onefold-coordinated O atom bonded to a single Al near the interface of amorphous Al₂O₃ on monolayer WSe₂, within non-crystalline Al₂O₃, 1.2 Å from interface no. 2; HISS (remark: one site in one model; shallow levels aren't counted; the defect moves or rebonds away from this site); energetically favored charge state across the whole bandgap of monolayer (ML) WSe₂: -1 e